B1 magnesium oxide, Sc–vacancy complex (Sc_Mg–V_Mg), charge +1, spin 1, about C2v symmetry, nucleus: Mg with 6 O at 2.06 to 2.12 Å, 2.12 Å from the atom with the most spin by DD-PBE0 on HSE06 geometries (remark: HSE06, which gave the structure, may spread the hole too far) -> quadrupole coupling eQVzz/h of ²⁵Mg -2.94 MHz, net spin on the atom (in its Voronoi cell) -0.009 electrons